Compound  Symmetry  Case  Theory  Remark  Result
Y$_{2}$SiMoO$_{8}$  No. 82  under biaxial strain of +2.4% in the (001) plane, other dimensions fixed  r²SCAN+D3(BJ)-ATM  -  computed minimum direct energy gap 2.672 eV
ZrCoBi  F-43m  +1% uniaxial strain along [110]  PET-MAD-S 1.6 (machine-learned potential)  -  atomic volume 20 Å³ per atom
CuO  No. 131  -  TASK  -  computed energy gap 0.0 eV
BaCa4O5  C2/m  -  rigid-ion Morse (force field)  -  arithmetic mean of the Voigt and Reuss shear moduli 52.38 GPa; Young's modulus (Voigt–Reuss–Hill average) 133.1 GPa; ω$_{max}$(Γ) of the simulation cell 534.3 cm⁻¹; isotropic Poisson ratio (VRH) 0.271; polycrystalline P-wave velocity 6.283 km/s; aggregate shear-wave velocity V$_{S}$ 3.524 km/s
Cs$_{3}$AsS$_{3}$  No. 160  -  GGA-PBEsol  -  electron band mass 0.56 m_e
ordered VCoSi$_{0.25}$Ge$_{0.75}$  No. 215  -  r²SCAN  -  reciprocal of the direction-averaged inverse hole effective mass 1.335 m_e; formation energy referenced to the F$\bar{4}$3m phases of VCoGe and VCoSi 0.469 meV per atom
Ta$_{3}$Mo$_{5}$  No. 69  -  r²SCAN+SOC  -  ΔE$_{f}$ -0.1 eV/atom
Fe$_{7}$Pd  No. 166  -  HSE  -  electronic density of states near the Fermi level (within about 0.2 eV) 0.346 states/eV per atom; spin polarization near the Fermi level -34.27 %; largest atomic spin magnetic moment 3.336 Bohr magnetons
Rb$_{2}$TeO$_{4}$  No. 121  -  GGA-PBEsol  without LO-TO splitting  maximum zone-center phonon frequency (no LO-TO splitting) 773 cm⁻¹
NbPdSi  No. 107  -  r²SCAN  -  density ρ 8.421 g/cc; mean nearest-neighbour distance 2.559 angstrom; cell parameter a 2.935 angstrom; lattice parameter c 10.41 angstrom; avg. NN distance at the Si site (12 neighbors) 2.713 angstrom
Mg6HfO8  Fm-3m  -  DD-RSH-CAM+SOC  -  computed energy gap 8.2 eV
TiMo$_{2}$Si$_{2}$C$_{5}$  No. 160  -  PET-OMAD-S (machine-learned potential)  without LO-TO splitting  maximum zone-center phonon frequency (no LO-TO splitting) 787 cm⁻¹
ordered NaCd$_{0.5}$Zn$_{1.5}$Al$_{0.5}$Ga$_{0.5}$S$_{4}$  No. 1  -  MACE-MPA-0 (machine-learned potential)  -  arithmetic mean of the Voigt and Reuss shear moduli 19.38 GPa; Young's modulus (Voigt–Reuss–Hill average) 51.76 GPa; isotropic Poisson ratio (VRH) 0.335; polycrystalline P-wave velocity 4.914 km/s; aggregate shear-wave velocity V$_{S}$ 2.446 km/s; θ$_{D}$ from elastic constants 288.7 K
LiC2Se2  C2/m  -  HSE  -  density ρ 2.892 g/cc; mean nearest-neighbour distance 1.825 angstrom; cell parameter a 7.700 angstrom; lattice parameter b 11.46 angstrom; lattice parameter c 5.027 angstrom; avg. 1NN shell distance (Se site) 1.799 angstrom
ordered Hf$_{0.5}$Zr$_{0.5}$S$_{1.5}$Te$_{0.5}$  No. 156  under biaxial strain of +1.5% in the (0001) plane, other dimensions fixed  optB86b-vdW  -  electronic density of states near the Fermi level (within about 0.2 eV) 0.233 states/eV per atom; total energy per atom referenced to zero strain 3.649 meV per atom; half-trace of the in-plane stress tensor (compression negative) 1.772 GPa
InAl$_{2}$P$_{2}$Sb  No. 8  ε_[100] = -1.2%, uniaxial  PET-OMat-S (machine-learned potential)  -  atomic volume 25 Å³ per atom